Calculated properties

MgZnSe2 (Cm), neutral Mg-on-Zn antisite (site 2 of 3), 24-atom cell, from the pure elements
functional: DFT-LDA
remark: doubtful: it includes the strain energy of another functional's geometry
defect formation energy: -1.1 eV

orthorhombic In$_2$Al$_2$P$_3$As (Fmm2, No. 42), Ge$_\text{As}$ defect, 1 of 4 replaced
functional: MACE-MPA-0 (machine-learned potential)
substitution energy: 1.2 eV

tetragonal In$_7$P$_5$As$_2$ (I$\bar{4}$m2, No. 119), Zn$_\text{In}$ defect (site 2 of 4), 1 of 14 replaced
functional: r²SCAN+rVV10
substitution energy: 0.8 eV

trigonal PbCd$_2$STe$_2$(11$\bar{2}$0) slab (P3m1, No. 156), film thickness 11.7 Å
functional: MACE-MPA-0 (machine-learned potential)
surface energy: 0.2 J/m²

tetragonal ordered CdS$_{0.4}$Se$_{0.6}$ (I$\bar{4}$m2, No. 119)
functional: HSE
theoretical band gap: 1.6 eV

tetragonal intermetallic Zr$_4$Al(110) slab (I4/m, No. 87), film thickness 9.9 Å
functional: r²SCAN
work function: 3.3 eV

Heusler ScPd$_2$Sn(110) slab, film thickness 4.6 Å
functional: r²SCAN
work function: 3.8 eV

A15 Mo3Sn (Pm-3n), Si substituting for Sn, 1 in 8
functional: r²SCAN
density of states within about 0.4 eV of the Fermi level: 0.540 states/eV per atom

trigonal CrSCl (P3m1, No. 156), 2D sheet, 2-layer
functional: r²SCAN+rVV10
cleavage energy: 0.3 J/m²

CoAgCu5 (R3m)
functional: EAM (force field)
remark: without LO-TO splitting
top optical phonon: 278 cm⁻¹

tetragonal intermetallic RhPd$_2$Cu$_5$(100) slab (I4/mmm, No. 139), film thickness 5.7 Å
functional: PET-MAD-S 1.6 (machine-learned potential)
surface energy: 1.8 J/m²

LaRh2SiP (I4mm)
functional: r²SCAN
volume: 17 Å³ per atom

tetragonal intermetallic Hf$_3$VIr$_{12}$ (P4/mmm, No. 123)
functional: r²SCAN
density of states within about 0.4 eV of the Fermi level: 0.612 states/eV per atom

monoclinic intermetallic Y$_3$Pd$_8$Au (Cm, No. 8), Cu$_\text{Pd}$ defect (site 4 of 4), 1 of 24 replaced
functional: r²SCAN
remark: doubtful: the cells may differ in a second way, such as a distortion that only some of them made, so their differences needn't come from the stated change
density of states within about 0.4 eV of the Fermi level: 0.410 states/eV per atom

monoclinic ZnCd$_2$Hg$_4$STe$_6$ (Cm, No. 8)
functional: r²SCAN
volume: 33 Å³ per atom

trigonal CsFeS$_2$O$_8$ (P$\bar{3}$, No. 147), neutral v$_\text{O}$ defect (2-fold site), 36-site supercell, all Δμ = 0 relative to the elemental phases
functional: r²SCAN
remark: not the ground state
defect formation energy: 2.9 eV